| Crystal | Case | Method | Remark | Average H–O ICOHP of added H bonded to 1 O [eV] | ICOBI-derived mean bond order of H–O bonds formed by added H having 1 O in the first coordination shell |
|---|---|---|---|---|---|
| originally adsorbate-free amorphous HfO₂ following an uptake of 15.1 HCl per nm² | lateral cell area of 1.20 nm² | r2SCAN+rVV10 | a rebuilt layer, which a real surface needn't reach; from a provisional projection; one patch of a glass that a learned potential made | -8.89 | 0.71 |
| initially clean α-Al₂O₃(0001) surface after adsorption of 15.3 HCl molecules per nm² | lateral cell area of 1.37 nm² | r2SCAN+rVV10 | a rebuilt layer, which a real surface needn't reach; from a provisional projection | -8.92 | 0.72 |
| F-bearing a-SiO₂ + 2.8 HF(ads)/nm² in a rearranged geometry | lateral cell area of 1.45 nm² | r2SCAN+rVV10 | a rebuilt layer, which a real surface needn't reach; from a provisional projection; one patch of a glass that a learned potential made | -9.27 | 0.77 |
| pristine monoclinic ZrO₂(1̄11) slab after adding 3.0 HBr per nm² as adsorbate | lateral cell area of 1.33 nm² | r2SCAN+rVV10 | a rebuilt layer, which a real surface needn't reach; from a provisional projection | -9.07 | 0.76 |